Computed values

With r2SCAN, we obtain for AgCuBrI in P3m1 an average electron effective mass of 0.20 m_e.

Calculations on Mg₂In₂S₃Te₂ in P3̄m1 with rSCAN yield an average electron effective mass of 0.32 m_e.

Calculations on ordered Sn₀.₂Si₀.₈C in R3m with mBJ yield an average electron effective mass of 0.39 m_e.

With r2SCAN+rVV10, we obtain for C16H4F6P2O2 in P-1 an average electron effective mass of 3.20 m_e.

Calculations on H₂Ca₂O₃ in P3̄m1 (+1.6% strain along the [112̄0] axis, no transverse cell relaxation) with GLLB-SC yield an average electron effective mass of 0.58 m_e.

With vdW-DF2, we obtain for KGaGeO4 in C2 an average electron effective mass of 0.45 m_e.

Calculations on RhTeCl in C2/m (+1.2% shear strain between [001] and [010]) with rev-vdW-DF2 (remark: doubtful) yield an average electron effective mass of 0.43 m_e.

With r2SCAN+D3(BJ), we obtain for C₁₈H₁₀Cl₂O₂S₂ in P1̄ (remark: doubtful) an average electron effective mass of 5.50 m_e.